First-principles data

Within HSE06, Si$_{5}$Ge$_{3}$Sn$_{2}$ (space group Cm) is found to have a calculated bandgap of 0.62 eV. Within HSE06, the (010) surface of La3Pt2NiZnSn2 (space group Amm2) (6.5 Å film) is found to have a calculated bandgap of 0.00 eV. Within HSE06, Mg$_{2}$La$_{3}$In (space group P4/mmm) is found to have a calculated bandgap of 0.00 eV. Within HISS, the (0 0 1) surface of RbBeI$_{3}$ (space group C2/m) (12.0 Å thick layer) is found to have a calculated bandgap of 5.36 eV. In the lab, bulk AlCu (C2/m) shows a band gap of 0 eV (metallic, no gap). Within HSE06, the (0 1 0) surface of AlCu (space group P2$_{1}$/m) (8.0 Å thick layer) is found to have a calculated bandgap of 0.00 eV. The (0 1 0) surface of RbCo$_{3}$O$_{6}$ (space group C2/m) (4.2 Å thick layer) was studied in HSE06 (remark: doubtful), where its calculated bandgap equals 1.69 eV. Within PBEsol, ZrRhGa (space group P-62m) is found to have a calculated bandgap of 0.00 eV. CsAuS$_{2}$ (space group P4/mbm) was studied in LDA, where its calculated bandgap equals 1.00 eV. Within rVV10, a free-standing 2D crystal of NbS$_{2}$F$_{2}$ (space group P$\bar{1}$) (2-layer) is found to have a calculated bandgap of 1.55 eV. Within r²SCAN, the (1 0 0) surface of Cu$_{7}$Al$_{3}$ (space group C2/m) (6.4 Å thick layer) is found to have a calculated bandgap of 0.00 eV. Within MS-PBEl, the (1 0 0) surface of YIrSi$_{3}$ (space group I4mm) (4.2 Å thick layer) is found to have a calculated bandgap of 0.00 eV. Within HSE12, the (100) surface of Hf2Rh2Au (space group P4/mbm) (11.0 Å film) is found to have a calculated bandgap of 0.00 eV. Cs2YbCl4 (space group I4/mmm) was studied in HISS, where its calculated bandgap equals 3.43 eV. Within HSE06, the (1 0 0) surface of CaNiAgGe (space group P4/nmm) (5.9 Å thick layer) is found to have a calculated bandgap of 0.00 eV. Within PBEsol, the (0 1 0) surface of YPd$_{6}$Zn$_{5}$ (space group Cmmm) (6.2 Å thick layer) is found to have a calculated bandgap of 0.00 eV. Within HSE06, the (10-10) surface of Sc3NiGa3Ge2 (space group P-62m) (5.7 Å film) is found to have a calculated bandgap of 0.00 eV. Within HSE06, the (001) surface of ScIrO4 (space group P21/c) (3.5 Å film) is found to have a calculated bandgap of 1.84 eV. CdHg$_{2}$SSe$_{2}$ (space group Cmc2$_{1}$) was studied in r²SCAN (remark: doubtful: the gap is so narrow that the bands may be crossed or inverted), where its calculated bandgap equals 0.11 eV. Within HSE06, the (10$\bar{1}$0) surface of TiNb$_{2}$Ru$_{3}$ (space group P$\bar{3}$m1) (11.4 Å thick layer) is found to have a calculated bandgap of 0.00 eV. Within PBEsol, the (0 1 0) surface of Cs$_{2}$Li$_{3}$I$_{5}$ (space group C2/m) (4.7 Å thick layer) is found to have a calculated bandgap of 4.24 eV. The (11$\bar{2}$0) surface of Li$_{2}$SrSe$_{2}$ (space group P$\bar{3}$m1) (8.6 Å thick layer) was studied in TPSS, where its calculated bandgap equals 2.94 eV. In the lab, bulk La2Sb (I4/mmm) shows a band gap of 0 eV (a metal, no gap). The (1 0 1) surface of La$_{2}$Sb (space group P4/nmm) (4.1 Å thick layer) was studied in r2SCAN+SOC, where its calculated bandgap equals 0.00 eV. Within HSE06, Ba$_{2}$SbH (space group P4/nmm) is found to have a calculated bandgap of 1.23 eV. Within HSE06, the (1 1 0) surface of Ta$_{3}$Mn (space group P4/mmm) (6.6 Å thick layer) is found to have a calculated bandgap of 0.00 eV. Within HISS, the (0001) surface of Pd$_{3}$In (space group P6$_{3}$/mmc) (6.8 Å thick layer) is found to have a calculated bandgap of 0.00 eV. Within HSEsol, the (11$\bar{2}$0) surface of RbNiBr$_{3}$ (space group P6$_{3}$/mmc) (10.9 Å thick layer) (remark: not the ground state) is found to have a calculated bandgap of 2.79 eV. The (1 1 0) surface of HfPdCuIn (space group F$\bar{4}$3m) (6.8 Å thick layer) was studied in HSE06, where its calculated bandgap equals 0.00 eV. The (110) surface of ThRhSb (space group F-43m) (4.7 Å film) was studied in HSE06, where its calculated bandgap equals 0.98 eV. Within rMS-RPBEl, Ca5YAg3 (space group Amm2) is found to have a calculated bandgap of 0.00 eV. The (1 1 0) surface of MgPt$_{2}$Al (space group P4/mmm) (10.2 Å thick layer) was studied in HSE06, where its calculated bandgap equals 0.00 eV. Within HSE06, the (100) surface of MgCd2Se3 (space group C2/m) (11.8 Å film) is found to have a calculated bandgap of 1.53 eV. Within AM05, the (100) surface of MoNi8 (space group I4/mmm) (7.4 Å film) is found to have a calculated bandgap of 0.00 eV.